Computed values

crystal, system, theory, distance from the Pd solute to the nearest Rh atom [Å], Q_Bader(Pd solute) [e], V_Voronoi of the Pd solute [Å3]
Pd located at the Σ5 (001) twist grain boundary of fcc Rh, "lowest-energy site, one solute atom per 0.72 nm²", DFT-r2SCAN, 2.75, -0.09, 15.6